{"formula": "tetragonal ScPt₂Zn", "sg": "P4/mmm", "case": "(110)-oriented surface, 7.0 Å film", "xc": "r²SCAN", "γ_surf [J m-2]": 1.2}
{"formula": "PdAuAg4", "sg": "C2/m", "case": "(100) surface, 17.0 Å film", "xc": "PET-OMat-S (machine-learned potential)", "γ_surf [J m-2]": 0.9}
{"formula": "orthorhombic EuNiSi₂", "sg": "Cmcm", "case": "(001)-oriented surface, 6.0 Å film", "xc": "HSE06", "remark": "not the ground state; doubtful: it includes the strain energy of another functional's geometry", "γ_surf [J m-2]": 1.3}
{"formula": "monoclinic KLiMgO₂", "sg": "C2/m", "case": "(100)-oriented surface, 9.3 Å film", "xc": "HSE06", "γ_surf [J m-2]": 0.7}
{"formula": "hexagonal LaPdIn", "sg": "P-62m", "case": "(10-10)-oriented surface, 13.1 Å film", "xc": "HSE06", "remark": "doubtful: it includes the strain energy of another functional's geometry", "γ_surf [J m-2]": 1.1}
{"formula": "GaAlNAs", "sg": "Pmn21", "case": "(100) surface, 8.7 Å film", "xc": "HISS", "remark": "doubtful: it includes the strain energy of another functional's geometry", "γ_surf [J m-2]": 0.6}
{"formula": "ScNbO4", "sg": "C2/m", "case": "(110) surface, 7.4 Å film", "xc": "HSE06", "γ_surf [J m-2]": 0.7}
{"formula": "monoclinic Mn₃Ga₂Al₂", "sg": "C2/m", "case": "(100)-oriented surface, 4.0 Å film", "xc": "LDA", "remark": "doubtful: it includes the strain energy of another functional's geometry", "γ_surf [J m-2]": 1.9}
{"formula": "geikielite (MgTiO3)", "sg": "R-3", "case": "(10-11) surface, 4.2 Å film", "xc": "GGA-PBEsol", "γ_surf [J m-2]": 1.2}
{"formula": "tetragonal Sc₃Pd₂", "sg": "P4/mbm", "case": "(100)-oriented surface, 7.3 Å film", "xc": "GGA-PBEsol", "γ_surf [J m-2]": 1.6}
{"formula": "tetragonal CeS₂", "sg": "P4/nmm", "case": "(100)-oriented surface, 8.0 Å film", "xc": "r²SCAN", "γ_surf [J m-2]": 0.3}
{"formula": "BaMgAl2Si", "sg": "Imm2", "case": "(100) surface, 9.0 Å film", "xc": "r²SCAN", "γ_surf [J m-2]": 0.7}
{"formula": "orthorhombic Au₂SnBi", "sg": "Pmmn", "case": "(100)-oriented surface, 11.0 Å film", "xc": "r2SCAN+SOC", "remark": "doubtful: it includes the strain energy of another functional's geometry", "γ_surf [J m-2]": 0.6}
{"formula": "tetragonal YScAuAg", "sg": "P4mm", "case": "(110)-oriented surface, 9.7 Å film", "xc": "HSE06", "remark": "doubtful: it includes the strain energy of another functional's geometry", "γ_surf [J m-2]": 1.1}
{"formula": "LaTaO4", "sg": "I41/a", "case": "(101) surface, 9.7 Å film", "xc": "MACE-MPA-0+D3(BJ) (machine-learned potential)", "γ_surf [J m-2]": 1.3}
{"formula": "cubic Pd₂AgSb", "sg": "Fm-3m", "case": "(110)-oriented surface, 4.6 Å film", "xc": "r2SCAN+SOC", "γ_surf [J m-2]": 0.8}
{"formula": "orthorhombic TaNbCo", "sg": "Fmmm", "case": "(110)-oriented surface, 8.5 Å film", "xc": "GGA-PBEsol", "γ_surf [J m-2]": 3.0}
{"formula": "hexagonal Y₂Pt₃Cu", "sg": "P6₃/mmc", "case": "(10-10)-oriented surface, 4.7 Å film", "xc": "HSE06", "remark": "doubtful: it includes the strain energy of another functional's geometry", "γ_surf [J m-2]": 1.5}
{"formula": "monoclinic Zr₂Pt₂Ga", "sg": "C2/c", "case": "(100)-oriented surface, 4.4 Å film", "xc": "LDA", "remark": "doubtful: it includes the strain energy of another functional's geometry", "γ_surf [J m-2]": 2.2}
{"formula": "monoclinic BaAgBiS₃", "sg": "P2₁/m", "case": "(010)-oriented surface, 8.2 Å film", "xc": "r2SCAN+D3(BJ)-ATM", "γ_surf [J m-2]": 0.6}
{"formula": "RhPt2", "sg": "I41/amd", "case": "(001) surface, 11.6 Å film", "xc": "GGA-PBEsol", "γ_surf [J m-2]": 2.6}
{"formula": "monoclinic InSn₃Bi", "sg": "P2₁/m", "case": "(010)-oriented surface, 8.0 Å film", "xc": "HSE06", "remark": "doubtful: it includes the strain energy of another functional's geometry", "γ_surf [J m-2]": 0.3}
{"formula": "cubic TaPtCuZn", "sg": "F-43m", "case": "(110)-oriented surface, 4.3 Å film", "xc": "r²SCAN", "γ_surf [J m-2]": 1.8}
{"formula": "tetragonal Mg₄ZnSe₅", "sg": "I-4m2", "case": "(100)-oriented surface, 6.2 Å film", "xc": "GGA-PBEsol", "γ_surf [J m-2]": 0.5}